First-principles data

With GGA-PBEsol, we obtain for the band of the Si-O stretch of OH bonded to Si (the lower in wavenumber of 2 such; one mode per cell) at the reacting site before the step O-H* + O-Hf(NEtMe)3* → (O)2Hf(NEtMe)2* + HNEtMe (earlier: Hf(NEtMe)4 binds at O-H and loses NEtMe as HNEtMe) on amorphous SiO2 surface with 4.1 OH groups per nm² (in-plane cell area of 1.5 nm²) (remark: such values missed their lab check in r2SCAN+rVV10; one small patch, and a learned potential made the glass; less sure, as it couples to atoms that were held) a harmonic vibrational wavenumber ν̃ of 893 cm-1.